DFT results

## Sc$_{5}$Ru$_{4}$In (P4/mmm), (101) facet, d$_{slab}$ = 12.6 Å
vdW-DF2 results
work function Φ: 3.38 eV